Calculated properties

TASK gives O-site C complexed with added H near the boundary between amorphous Al2O3 and the (001) face of bixbyite In2O3 (in bixbyite In2O3, 6.2 Å from interface 1) (remark: one site in one model; a metastable level in HSE06; the same calculation in HSE06 missed its lab check) an ε(+2/+1) relative to the valence band maximum of bixbyite In2O3 of 1.62 eV, an ε(+1/0) relative to the valence band maximum of bixbyite In2O3 of 1.71 eV and an ε(0/-1) relative to the valence band maximum of bixbyite In2O3 of 1.71 eV. optB88-vdW//rev-vdW-DF2 predicts that the decomposition of surface-bound CH3C to surface-bound CH2C and hydrogen adatom on Rh(100) (remark: the same calculation in rev-vdW-DF2 missed its lab check) has a transition-state energy relative to the adsorbed reactant of 0.75 eV. HSE06-D3(BJ)//r2SCAN+rVV10 gives the reaction O-H* + O-V(NMe2)3* → (O)2V(NMe2)2* + HNMe2 (later ligand exchange; following O-H* + V(NMe2)4 → O-V(NMe2)3* + HNMe2; the grafted V is bonded to one O of the surface) on OH-terminated amorphous SiO2 (4.1 OH/nm²) (A = 1.45 nm² per surface cell) (remark: not checked against measurements; one patch of a glass that a learned potential made) a net reaction energy to the desorbed, separated products of 0.75 eV, a ΔE_r at the best site identified, products at infinite separation of 0.48 eV, a reaction energy to the adsorbed products, before desorption of 0.15 eV and a desorption energy of the gaseous product of 0.60 eV. r²SCAN gives Al-site Hf complexed with a N-site vacancy in 2H-AlN (total magnetic moment 0 μB for q = +2 and 1 μB for q = +1) (remark: the pair isn't bound at some charges; such values missed their lab check) a relaxation energy in charge state +2, from the equilibrium geometry of charge state +1 of 0.70 eV, a Huang–Rhys factor in charge state +2, starting from the geometry of charge state +1 of 14, an effective phonon frequency ħΩ for charge state +2 in the +2/+1 configuration coordinate diagram of 42 meV, a relaxation energy in charge state +1, from the equilibrium geometry of charge state +2 of 0.72 eV, a Huang–Rhys factor in charge state +1, starting from the geometry of charge state +2 of 13 and an effective phonon frequency ħΩ for charge state +1 in the +2/+1 configuration coordinate diagram of 44 meV. r2SCAN+rVV10 gives the ligand transfer F* + Sn(CH3)4 → CH3* + SnF(CH3)3, which hands CH3 to a top Zn atom (originally bonded to 4 F and 1 O) on fluorinated wurtzite ZnO(10-10), with 11.9 F per nm² (1.34 nm² cell) (remark: the surface is metastable, as it has a lower form) a d_C-Zn (new bond, product) of 1.95 Å. B3LYP-D4/C-PCM gives the first intermediate in the aqueous cleavage of the B-O bond of BF2-OSi(OH)3 (a cluster model of borosilicate glass) by two HF (3 further explicit waters, etchant at 1 mol/L, its parts already together, associative path; at this point: adduct) a length of the B–O bond to the leaving group of 1.428 Å. r²SCAN predicts that interstitial C at the C core of the Lomer edge dislocation in SiC (space group F-43m, no. 216) (Burgers vector 1/2⟨110⟩, line along ⟨110⟩, glide plane (001), core structure: 5/7 ring, one defect per 12.3 Å of line) (remark: not checked against measurements; the crystal between the cell's cores is strongly sheared) has a +2/+1 charge-state transition energy at the dislocation core, referenced to the bulk valence band edge of 0.64 eV, a +1/0 charge-state transition energy at the dislocation core, referenced to the bulk valence band edge of 0.83 eV, a 0/-1 charge-state transition energy at the dislocation core, referenced to the bulk valence band edge of 1.59 eV, a (+2/+1) transition level above the bulk valence band maximum for the defect in bulk material of 0.69 eV and a (+1/0) transition level above the bulk valence band maximum for the defect in bulk material of 1.31 eV. r2SCAN molecular dynamics predicts that the recoil ejection of OH from the surface of amorphous HfO2 bearing 6.7 surface OH per nm² (whole OH group kicked along the outward surface normal, 2 O–Hf bonds to the surface, group's O atom 1.41 Å below the topmost atom, 1.19 nm² cell, 0 K) (remark: not checked against measurements; a learned potential made the glass) has a kinetic energy left in the outward centre-of-mass motion of OH once free of the surface, estimated for a recoil of 8.147 eV of 0.49 eV and a kinetic energy left in the outward centre-of-mass motion of OH once free of the surface, estimated for a recoil of 9.287 eV of 1.70 eV. HSE gives Al-site Rh in zinc-blende AlP (remark: less sure for a partly filled d or f shell; a charge may not be stable) a (2+/+) level relative to the valence band maximum of 0.06 eV and a (2+/+) level's depth below the conduction band minimum of 2.22 eV. RPBE predicts that a 5-atom Zn cluster on TiN(111), with a full layer of F in the places of the next N (lowest form found, unreacted with the surface) (remark: the same calculation in r2SCAN+rVV10 missed its lab check; a larger cell may hold a lower, longer shape; an idealized termination) has an E_b = [n E_adatom/slab − E_cluster/slab − (n − 1) E_slab]/n of 0.09 eV, a detachment energy of one atom to an isolated adatom of 0.09 eV, an E_f/atom, referenced to the bulk metal of 0.62 eV, a cluster binding energy per atom with respect to atoms in vacuum (> 0 if bound) of 0.12 eV and an E_3 + E_2 − E_N (adsorbed clusters, N the total number of atoms) of 0.44 eV. RPBE on r2SCAN+rVV10 geometries predicts that a metal-ferroelectric-metal stack of (111)-oriented Pca2_1 Hf0.5Zr0.5O2 and Pt(111) electrodes at zero bias (6 cation planes thick, ordered alloy, fcc Pt strained to fit the film, abrupt single-domain model, polarization counted from cubic fluorite, with W in place of all the outermost cations and 1 O added for each outermost cation at its top interface, polarized away from the top interface) (remark: not checked against measurements; an electrode reconstructed; sensitive to spin; the film became distorted at an interface; an electrode reconstructed in the reference capacitor) has a change in the top electron barrier on going from the stoichiometric to the off-stoichiometric interface of -0.14 eV. r2SCAN ΔSCF on r2SCAN+rVV10 geometries gives a Cl atom (bonded to Cl, and to Al of the surface) of intact adsorbed Cl2 on F-terminated amorphous Al2O3 (7.2 F nm⁻²) (surface coverage 0.90 nm⁻²) (remark: its lab check passed, but had no case like this; one small patch, and a learned potential made the glass; the surface is metastable, as it has a lower form; less sure, as electrons probably drifted into a level that the hole pulls down) a Cl 2p3/2 core-level binding energy (CLBE, from the surface's pre-adsorption vacuum level, aligned to one measured peak) of 207.86 eV. rev-vdW-DF2 + harmonic transition-state theory predicts that O diffusion into the Cu(111) surface (initial state: most stable surface site, final state: most stable subsurface site down to 2.15 Å, moving atom: the most weakly adsorbed of 3 O per cell (5.9 nm⁻²), others remain adsorbed) (remark: not checked against measurements; rough, as the saddle is mainly a motion of other atoms; the saddle leads to a state with another adatom moved) has a log₁₀(k/s⁻¹) at 200 °C of 1.1, a log₁₀(k/s⁻¹) at 300 °C of 3.2 and a log₁₀(k/s⁻¹) at 400 °C of 4.7. RPBE//rev-vdW-DF2 gives the reaction AlH(Cp)* → Al(Cp)* + H* on Al-terminated D023-ZrAl3(110) a transition-state energy relative to the adsorbed reactant of 0.09 eV. r2SCAN on r2SCAN+rVV10 geometries predicts that a C atom (in C2H5Zn; bonded to 2 H, C and Zn) of the adsorbed product of the step ZnEt2 → ZnEt* + Et* on bare Pd(111) (coverage 0.95 per nm²) (remark: the product may have lower forms) has a Bader charge on C in the ground state of -0.30 e, a final-state partial charge on C from Bader analysis, including the charge of the core hole of -1.11 e and a core-hole-induced increase in the adsorbate's Bader electron count (overestimates CT) of 0.65. HSE06 ΔSCF on r2SCAN geometries predicts that a hydroxyl's O at interstitial H (charge -1; with two electrons trapped on metals) in amorphous ternary oxide containing gallium and zinc in a mole ratio of 1 to 1 (remark: a learned potential made the glass; without the cell's charged background, about 0.2 eV higher per unit of positive charge; some sites may ionize in a larger cell; most sites include a lasting rearrangement of the glass) has an O 1s ⟨ΔE_b⟩ over 33 sites (zero at the mean O binding energy of the film without defects) of 0.82 eV, an O 1s BE shift vs. the defect-free film's O mean (lowest of 33 sites) of -0.01 eV, a shift in O 1s core-electron binding energy (ΔCEBE) from the O average of the film without defects, maximum of 33 sites of 1.67 eV, a mean O 1s binding-energy shift of the 12 sites coordinated by 1 Ga and 1 Zn, referenced to the mean for O in the defect-free film of 0.90 eV, a mean O 1s binding-energy shift of the 8 sites coordinated by 1 Ga and 2 Zn, referenced to the mean for O in the defect-free film of 0.99 eV and an average O 1s binding energy shift of the 6 O atoms coordinated by 2 Zn, with respect to the O average in the defect-free film of 0.57 eV. TASK gives near-interfacial oxygen vacancy in the HfSiO4/Si(001) system (5.6 Å inside amorphous HfSiO4 from interface 1 between HfSiO4 and the upper (001) surface of Si, site with 1 Hf + 1 Si coordination) (remark: one site in one model; one charge is only metastable; not converged with the cell's size; a lower structure may be missing; the same calculation in HSE06 missed its lab check) a (+2/+1) charge transition level above the Si VBM of -0.19 eV and a (+2/0) charge transition level above the Si VBM of -0.39 eV. transition-state theory on RPBE with PBEsol's prefactor gives a single Au adatom at a B step (with a triangular microfacet) of Ru(0001) (remark: the same calculation in r2SCAN+rVV10 missed its lab check on barriers) a hopping rate per path along the step edge, at its foot, at 25 °C of 430000 s⁻¹, a hopping rate per path along the step edge, at its foot, at 100 °C of 8.7e+06 s⁻¹, a hopping rate per path along the step edge, at its foot, at 250 °C of 2.7e+08 s⁻¹ and a hopping rate per path along the step edge, at its foot, at 400 °C of 1.8e+09 s⁻¹. rev-vdW-DF2 predicts that an adlayer of CH3C on Ir(100) (1.19 nm² cell) has a ΔE_f per adsorbate at 10.1 nm^-2 vs. CH4(g) and H2(g), mean of 1.28 eV. r2SCAN+rVV10 predicts that the band of the symmetric Si-Cl stretch of Cl bonded to Si (one mode per cell) at the reacting site after the step SiH2Cl2(g) → SiHCl2* + H* (at the two atoms of one dimer (bare Si and bare C)) on clean Si(001)-2×1 (2.4 nm² cell) (remark: the product may have lower forms) has a harm. freq. of 506 cm-1 and a harmonic vibrational frequency upon H-to-D isotopic substitution of 496 cm-1. PBEsol on HSE06 geometries predicts that Zn on Ga's site next to Zn on Ga's site in wurtzite GaN (space group P63mc) (charge 0, spin 1, about Cs symmetry, nucleus: Ga with 4 N at 1.93 to 1.94 Å, 1.93 Å from the atom with the most spin) (remark: probably depends on the cell's size; the isotropic part lacks core polarization) has a Fermi contact term for ⁶⁹Ga of -36.4 MHz and a ⁶⁹Ga anisotropic hyperfine parameter b (A∥ = a + 2b) of 1.94 MHz. G0W0@ωB97X-D3(BJ)//ωB97X-D3(BJ) gives gaseous RuCpH (name: (cyclopentadienyl)hydridoruthenium) (remark: not checked against measurements) an IE of occupied level 7, numbered from the top with degenerate levels merged of 13.3 eV, an IE of occupied level 8, numbered from the top with degenerate levels merged of 13.5 eV, an IE of occupied level 9, numbered from the top with degenerate levels merged of 14.4 eV, an IE of occupied level 10, numbered from the top with degenerate levels merged of 18.0 eV, an IE of occupied level 11, numbered from the top with degenerate levels merged of 18.4 eV and an IE of occupied level 12, numbered from the top with degenerate levels merged of 23.0 eV. HSE gives Co on Hf's site in HfZrO4 (space group Pc) (polar orthorhombic phase, Hf and Zr in alternate (001) planes, charge -3, spin 1, about C1 symmetry, nucleus: O with 2 Zr at 2.09 to 2.14 Å and 1 Hf at 2.16 Å, 2.42 Å from the atom with the most spin) an isotropic hyperfine parameter a for ¹⁷O of -8.55 MHz, a ¹⁷O anisotropic hfi parameter (A∥ − a)/2 of -1.36 MHz, a C_Q(¹⁷O) of -1.13 MHz, a η of 0.69, a ∫(ρ↑ − ρ↓) dV over the atom's Voronoi cell of 0.011 electrons and a N_s↑ − N_s↓ in the atom's PAW sphere of 0.002 electrons. r²SCAN predicts that grain-boundary Mg in fcc Al, S11 (332)[1-10] symmetric tilt boundary (one solute per 1.12 nm² of boundary area) (remark: this method missed its lab check) has a minimum segregation energy over all sites, relative to a substitutional site in bulk Al (negative if bound) of -0.25 eV. optB88-vdW//rev-vdW-DF2 predicts that H2* → 2 H* on Si-terminated NiSi2(111) at 13.0 Ni nm⁻² precoverage (in-plane cell area 1.15 nm²) (remark: not checked against measurements) has a ΔE of reaction with adsorbates at infinite separation of 0.37 eV. HSE06 ΔSCF on r2SCAN+rVV10 geometries predicts that an O atom (in CHO2; bonded to C, and to La of the surface; accepting an H bond from O) of the adsorbed product of the step OH* + HCOOH → O2CH* + H2O on hydroxylated h-La2O3(0001) with 10.0 OH nm⁻² (surface coverage 0.83 nm⁻²) (remark: its lab check passed, but had no case like this; one of several forms of this termination; the surface is metastable, as it has a lower form; the substrate's O line converged slowly; the product may have lower forms; a little less sure, as it converged slowly) has an oxygen 1s core-electron binding energy shift (ΔCEBE) from the same level in the substrate of 3.89 eV. r2SCAN+rVV10 predicts that a surface O atom (bonded to Ti, and to Ti of the adsorbate; 0.1 Å above the adsorbate-free surface's top heavy atom) beside the adsorbed product of the step O-TiF3* + H2O → O-TiF2(OH)* + HF (earlier: TiF4 binds at O-H and loses F as HF) on hydroxylated anatase TiO2(001), with 4.7 terminal OH per nm² (coverage 0.78 per nm²) (remark: the real surface's full reconstruction is left out; the product may have lower forms) has a r(O-Ti) of 1.79 Å and a r(O_surf–Ti_ads) of 1.80 Å. r2SCAN+rVV10 predicts that the reaction Zn-O + NH3 → Zn-NH2 + H-O of one molecule with one Zn-O bond in a-InGaZnO4 (one representative 1.97 Å Zn–O bond, attacked Zn bonded to 5 O, leaving O bonded to 1 Ga, 1 Zn and 1 In at 99° and 126° to the bond) (remark: not checked against measurements; a learned potential made the glass; other bonds change too; the search is unsure in glasses with a metal) has a reactant complex energy with respect to the isolated molecule and the empty glass of 0.77 eV. HSE gives a missing In atom near the Al2O3/InP(001) interface, In-terminated on the InP side (at 1.2 Å into InP off interface 1, the cation-terminated InP (001) upper face bordering Al2O3, with bonds to 2 O and 2 P) (remark: one site in one model; a metastable level; the defect moves or rebonds away from this site; a charge may be bound only by the small cell; this method missed its lab check) a +3/+2 trap level above the InP valence band edge of 0.72 eV, a thermodynamic transition level (+3/+2), energy below the conduction band edge of InP of 0.61 eV, a (+3/+2) charge transition level above the a-Al2O3 VBM of 2.44 eV and a trap level (+3/+2) below E_C of a-Al2O3 of 3.00 eV. RPBE on r2SCAN+rVV10 geometries predicts that a metal-ferroelectric-metal stack of (111)-oriented Pca2_1 Hf0.5Zr0.5O2 and Rh(111) electrodes at zero bias (6 cation planes thick, ordered alloy, fcc Rh strained to fit the film, abrupt single-domain model, polarization counted from cubic fluorite, with 1/2 O removed and 1/2 N added for each outermost cation at its top interface, polarized away from the top interface) (remark: not checked against measurements) has an electric field across the film thickness (negative when opposing the polarisation) of 2.0 MV/cm. optB88-vdW//rev-vdW-DF2 predicts that the reaction 5 ZrCp2Cl2(g) + Si2Cl6(g) → ZrSi2(s) + 4 ZrCl4(g) + 25 C2H2(g) (remark: this method missed its lab check, putting depositions too far uphill) has an electronic reaction energy ΔE_r of 58.87 eV, a Δ_rG at 200 °C, p_i = 1 bar for every gas of 37.32 eV, a Δ_rG at 300 °C, p_i = 1 bar for every gas of 33.36 eV and a Δ_rG at 400 °C, p_i = 1 bar for every gas of 29.37 eV. HSE06 on r2SCAN geometries predicts that an O atom (bonded to 2 Ga and 1 Zn; 2.78 Å from the defect) (the lower in coupling of 2 such) at interstitial H (charge +1; as a hydroxyl; nearest metals Ga at 2.3 Å, Ga at 2.4 Å, Zn at 2.5 Å, Zn at 2.9 Å and Ga at 3.1 Å) in amorphous InGaZnO_x (In/Ga/Zn molar ratio 1/3/2) (remark: such values missed their lab check; a learned potential made the glass; includes a lasting rearrangement of the glass) has a ¹⁷O quadrupole coupling constant (C_Q) of 5.98 MHz.